Calculated properties

[GW (G0W0@PBE)] RbSnBr3 (Pm-3m, cubic): computed smallest direct gap = 1.245 eV